Computed values

P substituting for S in MgCd2HgS4 (I-42m) (1 in 16) was studied in HSE06 (remark: doubtful), where its total magnetization of the cell equals 1 Bohr magnetons and its maximum local spin moment equals 0.389 Bohr magnetons.